Calculated properties

MoGaOBr4 in #5 (in the unit cell of MoGaOCl4) was studied in r2SCAN+rVV10, where its largest on-site spin moment equals 0.831 μB.